[r2SCAN] potassium sodium cadmium oxide (KNaCdO2) (C2/m): average Bader volume of K = 20.4 Å3, average Bader volume of Na = 8.5 Å3, average Bader volume of Cd = 23.9 Å3, average Bader volume of O = 18.3 Å3